Crystal & Symmetry & System & Functional & Remark & Density of states within about 0.4 eV of the Fermi level [states/eV per atom] \\
\hline
Zr$_2$TiRh$_3$ & Immm & Rh$_{\mathrm{Zr}}^{0}$ center, 36-atom cell & HSE & - & 0.415 \\
Ta3Sn & P4/mmm & neutral Sn vacancy, 32-atom cell & r²SCAN & - & 0.664 \\
V$_2$Ti$_2$MoC$_5$ & R3m & Ti$_{\mathrm{V}}^{0}$ center (site 2 of 2), 40-atom cell & GGA-PBEsol & doubtful: the cells may differ in a second way, such as a distortion that only some of them made, so their differences needn't come from the stated change & 0.382 \\
Ta4Nb2VC7 & R3m & Si substituting for C (site 6 of 7), 4.76% Si & r²SCAN & - & 0.359 \\